Simulation summary

trigonal Bi₂Ga₂InP [P3m1, #156] / PET-OMat-S (machine-learned potential) / average volume per atom: 31 Å^3/atom